First-principles data

When CHCCHCHC* dissociation into CHCCH* and CHC* on Cu(111) is calculated with rev-vdW-DF2, the breaking C–C bond length in the transition state is 2.14 Å, the ν‡ (magnitude of the imaginary frequency, fixed slab) is 337 1/cm, the total net Bader charge of the adsorbed species in the TS geometry is -1.09 e and the zero-point vibrational energy correction to the forward reaction barrier is -0.12 eV.